Compound	Symmetry	Case	Theory	Calculated lowest direct bandgap [eV]
BiF3	No. 63	-	r2SCAN+D3(BJ)	5.511
Na2TlNbO4	No. 121	+2% biaxial strain parallel to (110)	mTASK	5.679
LiNbRuPb	No. 216	-	LDA	1.205
PdIn2Br4Cl2	No. 139	uniaxially strained by -1% along [001]	HSE	1.025
CdPb4S4Se	No. 160	-	r²SCAN	0.847
C10HgMn2O10	P-1	+1.5% biaxial strain in the (010) plane	r2SCAN+rVV10	3.099
HgClI	No. 11	-	r2SCAN50	5.485
Cu2CdSiSe2Te2	Fmm2	-0.75% biaxial strain in the (100) plane	TM	0.434